r2SCAN run on V5FeCoN7 (No. 156), neutral N monovacancy (v_N), at the N-rich extreme finished: E_f = 0.40 eV
r2SCAN run on SnZrO4 (No. 65) finished: cell volume per atom = 12.5 Å3/atom
r2SCAN run on Al2GaZn2Cd2Cu3Te8Se2 (No. 5) finished: cell volume per atom = 27.9 Å3/atom
r2SCAN run on CrTiC2 (No. 166) (remark: the magnetic order is undecided) finished: net magnetic moment μ = 0.45 Bohr magnetons per atom